* ordered MgBr1.5Cl0.5, ultrathin sheet: DFT (r2SCAN) hole effective mass m_h* harmonically averaged over directions 0.798 mₑ, in-plane ⟨Y_2D⟩ 25.27 N/m
* trigonal C6GeSi5 in P3m1: DFT-PBE hole effective mass m_h* harmonically averaged over directions 0.610 mₑ
* monoclinic TaNb2VO10 (tantalum niobium vanadium oxide) in Pm, under uniaxial strain of +1.5% in the [100] direction, other dimensions fixed: r²SCAN+D3(BJ) (remark: doubtful) hole effective mass m_h* harmonically averaged over directions 2.023 mₑ
* tetragonal GeLaNbO8Si in I-4m2: DFT (r2SCAN) hole effective mass m_h* harmonically averaged over directions 1.246 mₑ
* tetragonal ordered NaTa0.5Nb0.5O3 in P4/mmm: DFT-PBE (remark: doubtful) hole effective mass m_h* harmonically averaged over directions 1.643 mₑ
* trigonal GeMgN2 in P3m1: mBJ (remark: doubtful) hole effective mass m_h* harmonically averaged over directions 1.008 mₑ
* trigonal ScYAl2O6 (scandium yttrium aluminum oxide) in P-3m1: DFT (LDA) hole effective mass m_h* harmonically averaged over directions 1.158 mₑ
* CsLuTi2O6 in Amm2: AM05 hole effective mass m_h* harmonically averaged over directions 1.596 mₑ
* YLuSi2O7 in C2, +1.6% uniaxial strain along [001]: DFT-PBEsol hole effective mass m_h* harmonically averaged over directions 2.824 mₑ, strain energy per atom 1.198 meV/atom, tension-positive uniaxial stress 2.049 GPa
* orthorhombic ordered Sn0.5Si0.5O2 in Cmmm, under biaxial strain of +1% in the (010) plane: r²SCAN+rVV10 hole effective mass m_h* harmonically averaged over directions 1.352 mₑ, strain energy per atom 4.520 meV/atom, average in-plane stress (tensile positive) 7.608 GPa
* K3LaI6 in Fm-3m: DFT-PBEsol (remark: doubtful) hole effective mass m_h* harmonically averaged over directions 1.328 mₑ
* jadeite (NaAlSi2O6) in C2/c, +0.75% biaxial strain in the (001) plane: mBJ (remark: doubtful) hole effective mass m_h* harmonically averaged over directions 3.528 mₑ
* hexagonal Ga3NSe3 in P-62m: PBE+D3(BJ) hole effective mass m_h* harmonically averaged over directions 1.843 mₑ
* M'-YTaO4 in P2/c, +1.2% biaxial strain in the (001) plane: DFT-PBEsol hole effective mass m_h* harmonically averaged over directions 1.931 mₑ, strain energy per atom 2.698 meV/atom, average in-plane stress (tensile positive) 3.115 GPa
* trigonal ordered MoS0.25Se1.25Te0.5 in P3m1, under biaxial strain of +0.8% in the (0001) plane: PBE+D3(BJ) (remark: doubtful: the gap is so narrow that the bands may be inverted) hole effective mass m_h* harmonically averaged over directions 0.900 mₑ
* monoclinic BiBr2CuI2 in P2/m: LDA (VWN) (remark: doubtful: the gap is so narrow that the bands may be inverted) hole effective mass m_h* harmonically averaged over directions 0.981 mₑ